- Al1 S2 Se2 W1 [Cmmm, orthorhombic]: SOGGA (remark: doubtful: the cell and its end members may not have kept one structure) energy of mixing from WAlS4 and WAlSe4 in the Cmmm structure -24.58 meV/atom